Computed values

crystal & space group & functional & remark & result \\
\hline
SrO3 & Aea2 & r²SCAN & - & ω_max 917 cm^-1; ⟨ωph⟩ 329 cm^-1; Debye temp. (from avg. phonon frequency) 632 K; widest gap in the phonon density of states 175 cm^-1; E_ZPE 61.2 meV per atom; gravimetric heat capacity at constant volume (298 K) 0.580 J g⁻¹ K⁻¹ \\
Ba3CaMo2O9 & C2, #5 & r²SCAN+U & - & ω_max 809 cm^-1; ⟨ωph⟩ 296 cm^-1; Debye temp. (from avg. phonon frequency) 568 K; widest gap in the phonon density of states 52 cm^-1; E_ZPE 55.1 meV per atom; gravimetric heat capacity at constant volume (298 K) 0.389 J g⁻¹ K⁻¹ \\
Ba2UO2(PO4)2 & P-1, #2 & r²SCAN & - & ω_max 1165 cm^-1; highest zone-centre LO frequency 1165 cm^-1; ⟨ωph⟩ 418 cm^-1; Debye temp. (from avg. phonon frequency) 802 K; widest gap in the phonon density of states 170 cm^-1; E_ZPE 77.8 meV per atom \\
SrV10O15 & Cmce, #64 & r²SCAN+U & - & ω_max 672 cm^-1; highest zone-centre LO frequency 672 cm^-1; ⟨ωph⟩ 374 cm^-1; Debye temp. (from avg. phonon frequency) 718 K; widest gap in the phonon density of states 0 cm^-1; E_ZPE 69.6 meV per atom \\
Hg3TeSe2 & Cc & r²SCAN+rVV10 & may be too low, without LO-TO splitting & ω_max 176 cm^-1 \\
lambda-lanthanum borate & - & r²SCAN & - & ω_max 1389 cm^-1; highest zone-centre LO frequency 1389 cm^-1; ⟨ωph⟩ 485 cm^-1; Debye temp. (from avg. phonon frequency) 931 K; widest gap in the phonon density of states 294 cm^-1; E_ZPE 90.2 meV per atom \\
gamma0-lithium magnesium orthosilicate & - & r²SCAN & - & ω_max 1042 cm^-1; highest zone-centre LO frequency 1042 cm^-1; ⟨ωph⟩ 470 cm^-1; Debye temp. (from avg. phonon frequency) 902 K; widest gap in the phonon density of states 176 cm^-1; E_ZPE 87.5 meV per atom \\
Ga2TeSeS & Cc, #9 & r²SCAN+rVV10 & - & ω_max 357 cm^-1; highest zone-centre LO frequency 357 cm^-1; ⟨ωph⟩ 169 cm^-1; Debye temp. (from avg. phonon frequency) 324 K; widest gap in the phonon density of states 21 cm^-1; E_ZPE 31.4 meV per atom \\